Relaxed structures from a DFT study of interstitial Ni at the threading edge (a-type) dislocation in GaN (P63mc)

They can include metastable forms and reference structures, such as a clean host or a free molecule. Learned potentials proposed many of the starting structures, and made any amorphous part.

The defect in the dipole's cell (Ga340N340Ni), relaxed in r2SCAN:
681
Lattice="27.1075 0 -0.0001 1.6682 27.6389 -0.0003 0 0 10.3674" pbc="T T T"
Ga 26.201 0.353 0.001
Ga 2.505 0.541 0.001
Ga 21.159 8.381 0
Ga 24.293 8.402 0.002
Ga 27.405 8.512 0.003
Ga 3.334 8.72 0.001
Ga 19.642 11.191 0.002
Ga 22.711 11.155 0.006
Ga 25.773 11.236 0.007
Ga 1.673 11.44 0.003
Ga 21.185 13.928 0.008
Ga 24.231 13.953 0.012
Ga 27.227 14.162 0.008
Ga 3.087 14.439 0.003
Ga 6.114 14.614 -0.001
Ga 22.708 16.643 0.016
Ga 19.733 16.804 0.003
Ga 25.682 16.863 0.017
Ga 1.539 17.152 0.011
Ga 4.572 17.335 0.005
Ga 7.647 17.41 0
Ga 24.08 19.509 0.028
Ga 27.002 19.86 0.023
Ga 2.955 20.048 0.011
Ga 6.07 20.152 0.003
Ga 24.941 22.488 0.021
Ga 28.213 22.694 0.006
Ga 4.365 22.842 0.003
Ga 26.265 25.256 0.007
Ga 2.567 25.446 0.004
Ga 5.924 25.591 0
Ga 21.305 19.416 0.129
Ni 22.15 21.561 0.733
N 20.615 22.418 1.803
N 21.159 8.384 1.949
N 18.034 8.453 1.946
N 27.407 8.521 1.949
N 14.945 8.603 1.943
N 3.338 8.739 1.941
N 11.933 8.821 1.932
N 6.165 9.148 1.894
N 9.12 9.205 1.884
N 19.648 11.202 1.942
N 22.71 11.164 1.945
N 25.765 11.248 1.946
N 16.618 11.354 1.94
N 1.661 11.46 1.944
N 13.628 11.565 1.935
N 4.592 11.776 1.927
N 10.694 11.84 1.919
N 7.636 11.93 1.918
N 21.192 13.94 1.939
N 24.225 13.964 1.943
N 18.189 14.098 1.936
N 27.21 14.181 1.946
N 15.21 14.323 1.936
N 3.065 14.462 1.941
N 12.233 14.541 1.931
N 6.102 14.631 1.934
N 9.184 14.655 1.931
N 22.719 16.648 1.933
N 19.738 16.811 1.932
N 25.676 16.88 1.949
N 16.782 17.08 1.934
N 4.563 17.349 1.945
N 13.783 17.273 1.934
N 7.645 17.42 1.94
N 10.733 17.393 1.937
N 24.121 19.52 1.939
N 18.435 19.812 1.921
N 15.41 19.999 1.928
N 12.327 20.123 1.938
N 6.072 20.156 1.948
N 9.205 20.177 1.943
N 17.341 22.623 1.937
N 14.076 22.799 1.942
N 10.841 22.892 1.948
N 15.891 25.397 1.945
N 19.433 0.157 1.957
N 22.784 0.152 1.966
N 16.035 0.325 1.955
N 26.198 0.315 1.965
N 2.503 0.506 1.964
N 12.643 0.519 1.956
N 5.9 0.679 1.967
N 9.258 0.688 1.964
N 17.807 2.932 1.956
N 21.12 2.875 1.958
N 24.439 2.912 1.961
N 0.708 3.055 1.963
N 14.444 3.088 1.956
N 4.126 3.252 1.967
N 11.04 3.289 1.962
N 7.587 3.461 1.978
N 19.512 5.632 1.954
N 22.763 5.616 1.956
N 16.247 5.726 1.954
N 26.036 5.681 1.959
N 2.256 5.836 1.963
N 12.932 5.898 1.958
N 5.673 6.108 1.974
N 9.52 6.174 1.969
N 24.294 8.405 1.951
N 1.527 17.173 1.951
N 21.327 19.513 1.992
N 27.018 19.877 1.96
N 2.962 20.057 1.952
N 24.964 22.467 1.975
N 28.226 22.683 1.961
N 4.369 22.83 1.957
N 7.609 22.903 1.953
N 22.779 24.988 1.972
N 19.287 25.197 1.952
N 26.267 25.213 1.971
N 2.568 25.414 1.964
N 5.924 25.568 1.961
N 9.238 25.623 1.958
N 12.548 25.562 1.953
Ga 18.963 21.6 2.516
Ga 20.969 24.171 2.535
Ga 19.454 2.015 2.584
Ga 22.781 2.01 2.588
Ga 16.091 2.164 2.584
Ga 26.156 2.153 2.593
Ga 2.456 2.341 2.595
Ga 12.702 2.359 2.587
Ga 5.887 2.533 2.597
Ga 9.287 2.546 2.594
Ga 21.132 4.72 2.589
Ga 17.858 4.777 2.586
Ga 24.411 4.756 2.591
Ga 0.627 4.888 2.593
Ga 14.547 4.925 2.586
Ga 4.018 5.084 2.599
Ga 11.162 5.127 2.591
Ga 7.574 5.322 2.633
Ga 19.575 7.474 2.592
Ga 22.733 7.456 2.594
Ga 25.89 7.518 2.596
Ga 16.437 7.565 2.59
Ga 1.906 7.657 2.597
Ga 13.344 7.718 2.59
Ga 4.936 7.87 2.597
Ga 10.346 7.928 2.59
Ga 21.168 10.218 2.595
Ga 24.261 10.238 2.598
Ga 18.088 10.29 2.592
Ga 15.053 10.445 2.589
Ga 27.331 10.356 2.598
Ga 3.233 10.576 2.594
Ga 12.063 10.658 2.585
Ga 6.151 10.942 2.59
Ga 9.147 10.987 2.586
Ga 19.649 13.028 2.593
Ga 22.713 12.985 2.598
Ga 25.773 13.072 2.601
Ga 16.635 13.193 2.588
Ga 1.666 13.296 2.596
Ga 13.653 13.407 2.585
Ga 4.628 13.588 2.594
Ga 10.681 13.647 2.588
Ga 7.649 13.726 2.59
Ga 21.186 15.749 2.595
Ga 24.25 15.771 2.603
Ga 18.189 15.929 2.584
Ga 27.237 16.008 2.604
Ga 15.224 16.167 2.583
Ga 3.094 16.287 2.599
Ga 6.122 16.447 2.594
Ga 12.227 16.366 2.586
Ga 9.184 16.471 2.59
Ga 22.696 18.435 2.603
Ga 19.806 18.643 2.583
Ga 25.666 18.688 2.625
Ga 16.865 18.926 2.575
Ga 1.493 19.006 2.605
Ga 13.835 19.107 2.581
Ga 4.543 19.176 2.597
Ga 7.644 19.246 2.591
Ga 10.753 19.221 2.586
Ga 26.697 21.682 2.616
Ga 15.658 21.821 2.564
Ga 2.791 21.879 2.596
Ga 6.01 21.984 2.591
Ga 9.222 22.008 2.586
Ga 12.433 21.953 2.579
Ga 24.602 24.276 2.605
Ga 17.532 24.451 2.56
Ga 28.031 24.503 2.595
Ga 14.18 24.631 2.575
Ga 4.284 24.66 2.592
Ga 7.594 24.738 2.588
Ga 10.879 24.728 2.583
Ga 22.769 26.881 2.581
Ga 19.363 27.035 2.574
Ga 26.198 27.052 2.592
Ga 2.507 27.245 2.594
Ga 15.963 27.232 2.578
Ga 5.902 27.408 2.592
Ga 12.586 27.405 2.584
Ga 9.249 27.468 2.589
Ga 7.66 8.441 2.717
Ga 23.679 21.207 2.702
N 19.453 2.038 4.549
N 16.091 2.194 4.546
N 21.134 4.734 4.547
N 17.861 4.792 4.545
N 24.411 4.774 4.549
N 14.554 4.944 4.545
N 19.578 7.473 4.539
N 22.733 7.458 4.541
N 25.884 7.519 4.541
N 16.447 7.56 4.535
N 1.891 7.651 4.536
N 13.367 7.705 4.528
N 4.907 7.848 4.526
N 10.387 7.899 4.517
N 7.667 8.148 4.512
N 21.168 10.209 4.537
N 24.266 10.229 4.539
N 18.084 10.276 4.534
N 27.339 10.342 4.538
N 15.048 10.425 4.53
N 3.245 10.558 4.532
N 12.057 10.638 4.524
N 6.169 10.897 4.508
N 9.136 10.946 4.501
N 19.641 13.01 4.532
N 22.718 12.972 4.536
N 25.789 13.056 4.538
N 16.621 13.169 4.529
N 1.685 13.276 4.537
N 13.638 13.384 4.527
N 4.646 13.563 4.526
N 10.668 13.624 4.519
N 7.652 13.704 4.518
N 21.183 15.726 4.528
N 24.267 15.752 4.533
N 18.17 15.901 4.523
N 27.247 15.995 4.541
N 15.211 16.143 4.526
N 3.106 16.269 4.538
N 12.215 16.346 4.526
N 6.128 16.432 4.531
N 9.18 16.456 4.527
N 22.736 18.397 4.518
N 19.766 18.591 4.513
N 16.863 18.903 4.519
N 1.485 18.992 4.548
N 13.831 19.091 4.527
N 4.541 19.167 4.542
N 7.643 19.239 4.537
N 10.75 19.211 4.532
N 18.912 21.608 4.501
N 15.651 21.82 4.526
N 6.006 21.99 4.547
N 9.221 22.012 4.542
N 12.432 21.954 4.536
N 20.97 24.238 4.519
N 17.53 24.481 4.529
N 14.179 24.65 4.539
N 10.878 24.743 4.545
N 19.364 27.078 4.539
N 15.962 27.264 4.543
N 12.584 27.429 4.55
N 22.785 2.033 4.553
N 26.158 2.184 4.554
N 2.457 2.375 4.558
N 12.701 2.389 4.551
N 5.888 2.557 4.566
N 9.285 2.567 4.563
N 0.623 4.912 4.551
N 4.015 5.112 4.56
N 11.168 5.151 4.555
N 7.581 5.332 4.591
N 25.641 18.691 4.551
N 23.517 21.287 4.557
N 26.656 21.693 4.575
N 2.779 21.884 4.555
N 24.593 24.303 4.575
N 28.025 24.527 4.561
N 4.281 24.68 4.555
N 7.593 24.754 4.55
N 22.772 26.906 4.557
N 26.199 27.084 4.558
N 2.508 27.279 4.557
N 5.904 27.435 4.557
N 9.249 27.489 4.554
Ga 19.432 0.188 5.175
Ga 22.788 0.183 5.179
Ga 16.03 0.359 5.173
Ga 26.2 0.351 5.185
Ga 2.505 0.54 5.185
Ga 12.641 0.549 5.175
Ga 5.902 0.701 5.183
Ga 9.26 0.707 5.179
Ga 21.121 2.895 5.177
Ga 24.441 2.938 5.18
Ga 17.806 2.956 5.175
Ga 0.708 3.087 5.183
Ga 14.445 3.116 5.174
Ga 4.127 3.287 5.182
Ga 11.041 3.322 5.176
Ga 7.588 3.471 5.181
Ga 19.513 5.641 5.177
Ga 22.762 5.627 5.18
Ga 16.252 5.735 5.173
Ga 26.032 5.694 5.18
Ga 2.25 5.851 5.177
Ga 12.94 5.908 5.168
Ga 5.675 6.132 5.171
Ga 9.514 6.207 5.165
Ga 18.035 8.445 5.181
Ga 21.159 8.38 5.184
Ga 24.293 8.4 5.186
Ga 27.405 8.511 5.187
Ga 14.952 8.587 5.179
Ga 3.333 8.72 5.185
Ga 11.945 8.798 5.176
Ga 6.203 9.092 5.164
Ga 9.097 9.15 5.157
Ga 19.642 11.188 5.186
Ga 22.712 11.152 5.189
Ga 25.774 11.234 5.191
Ga 16.61 11.335 5.181
Ga 1.673 11.441 5.187
Ga 13.621 11.542 5.176
Ga 4.616 11.748 5.18
Ga 10.679 11.812 5.174
Ga 7.641 11.905 5.175
Ga 21.186 13.922 5.191
Ga 24.234 13.948 5.197
Ga 18.175 14.075 5.184
Ga 27.226 14.164 5.192
Ga 15.197 14.3 5.177
Ga 3.087 14.439 5.187
Ga 12.218 14.519 5.178
Ga 6.114 14.614 5.183
Ga 9.181 14.639 5.179
Ga 22.722 16.622 5.204
Ga 19.721 16.77 5.195
Ga 25.679 16.872 5.2
Ga 16.773 17.058 5.175
Ga 1.539 17.153 5.195
Ga 4.571 17.335 5.189
Ga 13.775 17.253 5.177
Ga 7.648 17.41 5.184
Ga 10.728 17.38 5.18
Ga 24.066 19.574 5.2
Ga 18.447 19.792 5.176
Ga 27 19.864 5.203
Ga 2.954 20.049 5.194
Ga 15.418 19.984 5.173
Ga 12.33 20.115 5.177
Ga 6.07 20.152 5.187
Ga 9.205 20.174 5.182
Ga 24.88 22.457 5.191
Ga 17.318 22.644 5.153
Ga 28.209 22.694 5.19
Ga 4.365 22.842 5.187
Ga 14.077 22.808 5.168
Ga 7.609 22.912 5.182
Ga 10.843 22.9 5.176
Ga 22.781 25.028 5.181
Ga 19.265 25.25 5.163
Ga 26.264 25.246 5.19
Ga 2.567 25.445 5.188
Ga 15.889 25.425 5.168
Ga 5.925 25.59 5.184
Ga 9.24 25.64 5.18
Ga 12.549 25.581 5.174
Ga 21.306 19.262 5.324
Ga 20.425 22.556 5.292
N 19.431 0.164 7.144
N 22.784 0.154 7.149
N 16.025 0.339 7.135
N 26.197 0.314 7.148
N 2.502 0.505 7.148
N 12.639 0.523 7.139
N 9.257 0.689 7.148
N 17.806 2.935 7.14
N 21.121 2.877 7.141
N 24.439 2.913 7.145
N 0.708 3.054 7.146
N 14.441 3.094 7.139
N 11.039 3.291 7.146
N 19.512 5.633 7.138
N 22.763 5.617 7.14
N 16.247 5.728 7.138
N 26.036 5.681 7.143
N 2.255 5.836 7.147
N 12.931 5.9 7.141
N 21.159 8.385 7.133
N 24.294 8.406 7.134
N 18.034 8.454 7.13
N 27.407 8.522 7.133
N 14.945 8.604 7.126
N 3.338 8.74 7.125
N 11.933 8.822 7.115
N 6.165 9.148 7.077
N 9.119 9.205 7.068
N 19.648 11.205 7.126
N 22.71 11.166 7.129
N 25.764 11.251 7.13
N 16.619 11.357 7.124
N 1.66 11.461 7.127
N 13.628 11.565 7.119
N 4.591 11.776 7.111
N 10.694 11.84 7.103
N 7.636 11.93 7.102
N 21.191 13.946 7.122
N 24.221 13.971 7.128
N 18.19 14.105 7.122
N 27.208 14.185 7.13
N 15.21 14.323 7.119
N 3.064 14.463 7.125
N 12.232 14.541 7.115
N 6.101 14.631 7.118
N 9.184 14.655 7.115
N 22.713 16.664 7.119
N 19.74 16.829 7.123
N 25.668 16.887 7.132
N 16.78 17.081 7.116
N 1.523 17.175 7.135
N 4.561 17.35 7.129
N 13.782 17.273 7.118
N 7.644 17.42 7.124
N 10.732 17.393 7.12
N 21.322 19.56 7.124
N 24.1 19.554 7.13
N 18.42 19.821 7.103
N 27.011 19.879 7.142
N 15.403 20 7.113
N 2.957 20.057 7.136
N 12.323 20.123 7.121
N 6.069 20.156 7.131
N 9.202 20.177 7.127
N 20.503 22.489 7.127
N 17.292 22.64 7.102
N 28.217 22.684 7.146
N 4.366 22.829 7.141
N 14.061 22.803 7.122
N 7.606 22.903 7.136
N 10.835 22.893 7.131
N 19.257 25.239 7.119
N 2.566 25.413 7.148
N 15.882 25.406 7.129
N 5.922 25.568 7.145
N 9.236 25.624 7.142
N 12.544 25.565 7.136
N 5.899 0.679 7.151
N 4.126 3.252 7.151
N 7.586 3.462 7.162
N 5.673 6.108 7.158
N 9.519 6.175 7.153
N 24.914 22.458 7.166
N 22.768 24.998 7.155
N 26.261 25.208 7.156
Ga 18.875 21.622 7.713
Ga 15.634 21.827 7.747
Ga 20.926 24.245 7.733
Ga 17.52 24.463 7.74
Ga 19.454 2.02 7.768
Ga 22.781 2.011 7.772
Ga 16.086 2.174 7.767
Ga 26.156 2.152 7.776
Ga 2.455 2.341 7.779
Ga 12.7 2.363 7.771
Ga 5.886 2.533 7.781
Ga 9.286 2.547 7.777
Ga 21.132 4.722 7.772
Ga 17.858 4.78 7.77
Ga 24.411 4.757 7.775
Ga 0.626 4.888 7.777
Ga 14.545 4.928 7.769
Ga 4.017 5.084 7.782
Ga 11.161 5.128 7.775
Ga 7.573 5.322 7.817
Ga 19.575 7.475 7.775
Ga 22.733 7.457 7.778
Ga 25.889 7.519 7.779
Ga 16.437 7.567 7.774
Ga 1.905 7.658 7.781
Ga 13.344 7.72 7.773
Ga 4.936 7.871 7.781
Ga 10.346 7.928 7.773
Ga 21.168 10.22 7.779
Ga 24.261 10.24 7.782
Ga 18.089 10.292 7.776
Ga 15.054 10.447 7.773
Ga 27.33 10.358 7.782
Ga 3.232 10.577 7.777
Ga 12.063 10.659 7.768
Ga 6.151 10.943 7.774
Ga 9.147 10.987 7.769
Ga 19.65 13.031 7.778
Ga 22.712 12.989 7.783
Ga 25.771 13.076 7.784
Ga 16.637 13.196 7.772
Ga 1.664 13.298 7.78
Ga 13.654 13.407 7.768
Ga 4.626 13.588 7.778
Ga 10.681 13.647 7.771
Ga 7.649 13.726 7.774
Ga 21.183 15.756 7.782
Ga 24.243 15.779 7.791
Ga 18.19 15.938 7.773
Ga 27.231 16.013 7.786
Ga 15.223 16.167 7.767
Ga 3.091 16.288 7.782
Ga 6.12 16.447 7.778
Ga 12.226 16.365 7.77
Ga 9.183 16.471 7.774
Ga 22.679 18.457 7.786
Ga 19.806 18.678 7.771
Ga 25.653 18.695 7.794
Ga 16.858 18.925 7.76
Ga 1.487 19.007 7.789
Ga 13.83 19.107 7.765
Ga 4.54 19.176 7.781
Ga 7.642 19.246 7.775
Ga 10.751 19.221 7.77
Ga 26.683 21.684 7.784
Ga 2.786 21.879 7.779
Ga 6.007 21.984 7.774
Ga 9.219 22.008 7.769
Ga 12.424 21.953 7.762
Ga 24.588 24.282 7.785
Ga 28.028 24.504 7.78
Ga 14.174 24.635 7.758
Ga 4.282 24.659 7.776
Ga 7.592 24.738 7.772
Ga 10.876 24.729 7.767
Ga 22.767 26.888 7.767
Ga 19.349 27.059 7.758
Ga 26.195 27.051 7.774
Ga 2.507 27.245 7.777
Ga 15.958 27.24 7.761
Ga 5.901 27.408 7.775
Ga 12.584 27.408 7.767
Ga 9.248 27.469 7.772
Ga 7.659 8.441 7.901
Ga 23.66 21.213 7.907
N 19.454 2.043 9.733
N 22.785 2.036 9.737
N 16.086 2.205 9.73
N 26.159 2.186 9.737
N 2.456 2.375 9.741
N 12.699 2.393 9.735
N 5.888 2.557 9.749
N 9.284 2.568 9.747
N 21.134 4.736 9.731
N 17.861 4.795 9.729
N 24.411 4.775 9.733
N 0.623 4.913 9.735
N 14.553 4.948 9.729
N 4.014 5.112 9.744
N 11.167 5.152 9.739
N 19.578 7.474 9.723
N 22.733 7.459 9.725
N 25.884 7.52 9.724
N 16.447 7.561 9.718
N 1.89 7.651 9.719
N 13.367 7.707 9.712
N 4.907 7.848 9.709
N 10.386 7.899 9.701
N 7.667 8.148 9.696
N 21.168 10.21 9.721
N 24.265 10.23 9.723
N 18.085 10.277 9.718
N 27.338 10.343 9.722
N 15.05 10.427 9.714
N 3.245 10.557 9.716
N 12.057 10.638 9.708
N 6.169 10.897 9.692
N 9.136 10.947 9.685
N 19.641 13.013 9.715
N 22.716 12.975 9.72
N 25.786 13.059 9.721
N 16.624 13.173 9.713
N 1.685 13.276 9.72
N 13.639 13.384 9.711
N 4.646 13.563 9.71
N 10.668 13.624 9.703
N 7.652 13.704 9.702
N 21.179 15.731 9.711
N 24.259 15.76 9.72
N 18.178 15.913 9.709
N 27.249 15.992 9.723
N 15.211 16.143 9.71
N 3.106 16.269 9.721
N 12.215 16.346 9.71
N 6.128 16.432 9.715
N 9.179 16.456 9.711
N 22.703 18.413 9.697
N 19.782 18.628 9.697
N 25.654 18.681 9.721
N 16.855 18.902 9.704
N 1.486 18.992 9.732
N 13.827 19.09 9.711
N 4.541 19.167 9.725
N 7.642 19.239 9.72
N 10.748 19.211 9.716
N 18.793 21.623 9.67
N 26.657 21.689 9.745
N 15.622 21.825 9.712
N 2.779 21.884 9.737
N 6.004 21.989 9.731
N 9.217 22.012 9.726
N 12.422 21.955 9.72
N 20.908 24.357 9.687
N 17.516 24.494 9.715
N 28.023 24.527 9.745
N 4.28 24.68 9.739
N 10.876 24.744 9.729
N 14.172 24.653 9.723
N 7.591 24.754 9.734
N 22.773 26.913 9.742
N 19.346 27.108 9.726
N 26.2 27.089 9.74
N 2.508 27.279 9.74
N 15.956 27.273 9.727
N 5.903 27.435 9.741
N 12.581 27.432 9.733
N 9.248 27.49 9.738
N 7.58 5.333 9.774
N 23.535 21.287 9.805
N 24.59 24.31 9.754
Ga 9.513 6.208 10.348
Ga 6.203 9.092 10.348
Ga 9.097 9.15 10.34
Ga 20.347 22.599 10.272
Ga 17.277 22.658 10.349
Ga 19.428 0.192 10.355
Ga 22.787 0.185 10.363
Ga 16.021 0.373 10.359
Ga 12.637 0.553 10.359
Ga 5.901 0.701 10.366
Ga 9.258 0.709 10.363
Ga 21.121 2.897 10.361
Ga 24.441 2.939 10.364
Ga 17.804 2.958 10.358
Ga 0.709 3.088 10.366
Ga 14.441 3.122 10.359
Ga 4.127 3.287 10.366
Ga 11.039 3.323 10.36
Ga 7.588 3.472 10.365
Ga 19.513 5.643 10.361
Ga 22.762 5.628 10.364
Ga 16.252 5.737 10.357
Ga 26.033 5.695 10.364
Ga 2.25 5.851 10.36
Ga 12.939 5.91 10.351
Ga 5.675 6.132 10.355
Ga 18.035 8.446 10.364
Ga 14.952 8.589 10.362
Ga 11.945 8.799 10.36
Ga 16.611 11.338 10.364
Ga 13.621 11.542 10.36
Ga 4.616 11.747 10.363
Ga 10.679 11.812 10.357
Ga 7.641 11.905 10.358
Ga 18.179 14.084 10.366
Ga 15.197 14.3 10.361
Ga 12.219 14.518 10.361
Ga 9.181 14.639 10.363
Ga 16.773 17.059 10.36
Ga 13.775 17.253 10.361
Ga 10.728 17.38 10.364
Ga 18.435 19.8 10.358
Ga 15.411 19.986 10.355
Ga 12.327 20.116 10.361
Ga 9.204 20.174 10.366
Ga 14.062 22.811 10.354
Ga 7.607 22.913 10.366
Ga 10.837 22.901 10.361
Ga 22.761 25.032 10.366
Ga 19.247 25.283 10.356
Ga 15.881 25.433 10.351
Ga 9.239 25.641 10.364
Ga 12.545 25.584 10.358
